Simulation summary

Calculations on the reaction La* + WCl6(g) → [1 W in La's place, with 3 Cl adsorbed]* + LaCl3(g) at a top La atom (originally bonded to 6 O) on bare hexagonal La2O3(0001) (1.20 nm² cell) with HSE06-D3(BJ)//r²SCAN+rVV10 (remark: not checked against measurements) yield a ΔE of the conversion reaction of -6.35 eV.